Simulation summary

| crystal | case | theory | remark | result |
|---|---|---|---|---|
| surface-bound NH2 on the Si-terminated (112) plane of tetragonal-phase WSi2 | in-plane cell area 1.24 nm² | optB88-vdW//rev-vdW-DF2 | not checked against measurements; the surface itself rearranges | adlayer formation energy per adsorbate at 4.8/nm², with gaseous NH3 and H2 as reference states -0.99 eV; adlayer formation energy per adsorbate at 6.4/nm², with gaseous NH3 and H2 as reference states -0.95 eV; adlayer formation energy per adsorbate at 7.2/nm², with gaseous NH3 and H2 as reference states -0.90 eV; adlayer formation energy per adsorbate at 9.6/nm², with gaseous NH3 and H2 as reference states -0.79 eV; adlayer formation energy per adsorbate at 11.3/nm², with gaseous NH3 and H2 as reference states -0.71 eV; adlayer formation energy per adsorbate at 12.9/nm², with gaseous NH3 and H2 as reference states -0.61 eV |
| rock-salt MgO with 2 Be for Mg in 16 formula units | one quasi-random cell, (001) film at +1% biaxial strain, space group P1, pseudocubic axes a ≤ b, single domain at 0 K and fixed strain | LDA | not checked against measurements; r2SCAN+rVV10 missed a lab check of how strain shifts anatase's soft mode; r2SCAN+rVV10 misses the rise in permittivity seen in real (Be,Mg)O films | P_ind normal to the film (E = 1 MV/cm, softer sense) 0.71 μC/cm2; stored energy density at an out-of-plane field of 1 MV/cm in the softer direction 0.35 J/cm³ |